First-principles data

Task: estimate the r²SCAN+rVV10 result for α-PbO2-type TiO2 with 4 V for Ti and 1 Ti vacancy in 12 formula units (lowest arrangement found, stress-free, space group P1) (remark: not checked against measurements; the α-PbO2-type cell's phonons weren't tested).
Answer: average bond length at the Ti sites 1.935 Å, Ti effective coordination number 5.5, average bond length at the V sites 1.767 Å and V effective coordination number 4.1

Q: What does r²SCAN+rVV10 give for anatase TiO2 with 1 Nd for Ti and 1 Ta for Ti in 16 formula units (lowest arrangement found, stress-free, space group P1) (remark: not checked against measurements)?
A: The average bond length at the Ti sites is 1.941 Å, the smallest nearest-neighbor distance around Ti is 1.716 Å, the Ti effective coordination number is 5.7, the maximum displacement d_max of Ti from its ideal site is 0.31 Å, the average bond length at the Nd sites is 2.274 Å and the smallest nearest-neighbor distance around Nd is 2.205 Å.

Q: What does r²SCAN+rVV10 give for a (001) superlattice of anatase TiO2 and HfO2 (5 and 1 cation planes in turn, stress-free, space group C2) (remark: not checked against measurements)?
A: The average bond length at the Ti sites is 1.953 Å, the smallest nearest-neighbor distance around Ti is 1.929 Å, the Ti effective coordination number is 6, the maximum displacement d_max of Ti from its ideal site is 0.16 Å, the average bond length at the Hf sites is 2.037 Å and the smallest nearest-neighbor distance around Hf is 1.999 Å.